First-principles data

At the r2SCAN level, LaNiGe (I41md) shows an interband contribution to ε2 at 3 eV of 10 and an interband contribution to ε2 at 5 eV of 8.3. According to r2SCAN, Ca3AgGa2 (P4/mmm) has an interband contribution to ε2 at 3 eV of 6.4 and an interband contribution to ε2 at 5 eV of 4.0.